DFT results

Q: What does ωB97X-D3(BJ) give for gaseous As(O)H⁺ (doublet, rearranged, cation of: hydridooxoarsenic)?
A: The zero-point energy is 0.335 eV.